Computed values

Compound & Space group & System & Functional & Work function [eV] \\
\hline
Zr$_3$O$_2$ & R-3c, no. 167 & (10-10) surface plane & r2SCAN & 3.32 \\
Zr$_3$AlO & Cmcm, no. 63 & (1 3 0) surface plane & r2SCAN & 3.78 \\
Hf5N2 & C2/c & (22-1) surface & r2SCAN & 3.98 \\
Ti3VMo & P21/m & (21-1) surface & r2SCAN & 4.37 \\